Simulation summary

Task: estimate the HSE06 result for a silicon substitutional on sulfur in CuAu-type copper indium disulfide (1 out of 16).
Answer: calculated widest DOS gap near the Fermi level E_F 0.643 eV and calculated energy gap between occupied and unoccupied states 0.643 eV
Experiment gives undoped CuInS2 (chalcopyrite, I-42d) a band gap of 1.53 eV (300 K).

Task: estimate the DD-RSH-CAM result for a strontium substitutional on barium in hexagonal LiBaAs (P-6m2) (1 out of 8).
Answer: calculated widest DOS gap near the Fermi level E_F 1.333 eV and calculated energy gap between occupied and unoccupied states 1.333 eV

Task: estimate the LDA result for a neutral missing calcium atom (site 2 of 2) in trigonal Ca4Mg3H14 (P31m) (periodic cell with 63 atoms).
Answer: calculated widest DOS gap near the Fermi level E_F 2.327 eV and calculated energy gap between occupied and unoccupied states 0.000 eV

Task: estimate the r²SCAN+D3(BJ) result for Ga6AlAs7 (Imm2).
Answer: calculated widest DOS gap near the Fermi level E_F 1.158 eV and calculated energy gap between occupied and unoccupied states 1.158 eV

Q: What does r²SCAN+D4 give for the neutral aluminum self-interstitial in monoclinic In4GaAlAs6 (Pm) (periodic cell with 24 atoms)?
A: The calculated widest DOS gap near the Fermi level E_F is 0.466 eV and the calculated energy gap between occupied and unoccupied states is 0.000 eV.

Task: estimate the HISS result for a neutral Ca interstitial in BaCaZnS3 (Cmcm) (36-atom cell).
Answer: calculated widest DOS gap near the Fermi level E_F 3.136 eV and maximum site-projected spin moment 0.054 Bohr magnetons

Q: What does MS1 give for a neutral missing magnesium atom in trigonal MgCdHg2Se4 (P3m1) (periodic cell with 32 atoms) (remark: doubtful: the moment doesn't fit the electron count, so bands are partly filled on this k-mesh)?
A: The calculated widest DOS gap near the Fermi level E_F is 0.287 eV and the calculated energy gap between occupied and unoccupied states is 0.000 eV.

Task: estimate the WC result for a neutral missing magnesium atom in trigonal Sr2MgS3 (P-3m1) (periodic cell with 24 atoms) (remark: doubtful: the moment doesn't fit the electron count, so bands are partly filled on this k-mesh).
Answer: calculated widest DOS gap near the Fermi level E_F 2.413 eV and calculated energy gap between occupied and unoccupied states 0.000 eV